Q: What does rev-vdW-DF2+SOC give for hexagonal TiCrIr₆ (P-6m2)?
A: The N(E) within ~0.2 eV of EF is 0.553 states/eV per atom.

Q: What does HSE06@PBE give for vacancy-ordered double perovskite cesium hexachlorostannate?
A: The computed lowest direct band-gap energy E_dir is 4.028 eV.
Experimentally, it has a band gap of 3.9 eV (vacancy-ordered double perovskite).

Q: What does r2SCAN+SOC give for orthorhombic CsInCuSe₂ (Cmme)?
A: The N(E) within ~0.2 eV of EF is 0.592 states/eV per atom.

Task: estimate the DFT-r2SCAN result for tetragonal W₆PtRh (P4/mmm) (uniaxial [001] strain of -1%).
Answer: volume 15.5 Å³ per atom